At the GGA-PBE level, hexagonal FeGe (space group P6/mmm) shows an a of 4.970 angstrom, a lattice constant c of 4.052 angstrom, a mass density of 7.383 g/cc and a nearest-neighbor distance averaged over all atoms of 2.483 angstrom. In experiments on it, a = 4.997 Å (hexagonal).
At the PBE+D3(BJ) level, rhombohedral ordered InTe₀.₅Se₀.₅ (space group No. 160) shows a G_VRH of 14.29 GPa, a Young's modulus (Voigt–Reuss–Hill average) of 36.05 GPa, an elastic stiffness coefficient c11 of 56.63 GPa, an elastic stiffness coefficient c12 of 17.71 GPa, an elastic stiffness coefficient c13 of 13.00 GPa and an elastic stiffness coefficient c33 of 34.19 GPa.
According to r²SCAN, PtCdSeTe (space group P4/mmm) has a ΔHf of -0.28 eV per atom.
At the LDA level, CuGaO2 (space group P4mm) shows a N(E) within ~0.2 eV of EF of 0.333 states/eV per atom and an average electron speed at the Fermi level of 5.441 10⁵ m/s.